Computed values

Crystal & Symmetry & Case & Method & Remark & Result \\
\hline
TiNb₂Mo & Fm3̄m & substitutional tin on the niobium site, 1/32 substitution & rMS-RPBEl & - & D(E) averaged from about 0.4 eV below to about 0.4 eV above EF 1.317 states/eV per atom \\
Li2O & P42/mnm & - & HSE06 & - & cell length a 4.271 Å; c lattice constant 3.052 Å \\
ordered InSe₀.₇₅S₀.₂₅ & - & substitutional gallium on the indium site (site 1 of 4) in a sheet, doped with 12.5% gallium & r2SCAN+D4 & - & IP 6.29 eV \\
YScAg₄ & Cmmm & (100) slab, d_slab = 7.6 Å & HSE06 & - & D(E) averaged from about 0.2 eV below to about 0.2 eV above EF 0.606 states/eV per atom \\
Sc₂PdCu₂ & I4/mmm & - & v2-sregTM & - & D(E) averaged from about 0.2 eV below to about 0.2 eV above EF 0.442 states/eV per atom \\
Pb₄SnSTe₄ & Cm & substitutional arsenic on the tellurium site (site 4 of 4), 1/12 substitution & r2SCAN+rVV10 & - & cell length a 7.755 Å; unit cell dimension b 4.487 Å; c lattice constant 18.35 Å; average nearest-neighbor distance at the 6-coordinate dopant site 2.947 Å; volume change per atom -1.148 % \\
Ta₄FeRh & - & (101)-cut slab, around 8 angstroms thick, outermost iron swapped out for cobalt & PBEsol & - & D(E) averaged from about 0.2 eV below to about 0.2 eV above EF 1.137 states/eV per atom \\
In2Al3PAs4 & P1 & - & r²SCAN & - & cell length a 4.094 Å; unit cell dimension b 5.803 Å; c lattice constant 10.85 Å \\
CrNiGe & Cmcm & - & HSE06 & - & D(E) averaged from about 0.4 eV below to about 0.4 eV above EF 0.302 states/eV per atom; maximum local spin moment 3.367 μ_B \\
Ag₂Cu₇Al₃ & Imm2 & neutral aluminum vacancy (next to 2 Ag and 10 Cu), 36-atom supercell, elemental reference states & PBEsol & - & defect formation energy 1.93 eV \\
Cr₆AlP & Pm3̄ & substitutional chlorine on the phosphorus site, 1/4 substitution & LDA & - & D(E) averaged from about 0.4 eV below to about 0.4 eV above EF 0.784 states/eV per atom \\
Sc₂HfIn₃ & P4/mmm & neutral hafnium-on-indium antisite defect (next to 4 Hf, 4 In and 4 Sc), 24-atom supercell, elemental reference states & r2SCAN+SOC & doubtful: it includes the strain energy of another functional's geometry & defect formation energy 0.87 eV \\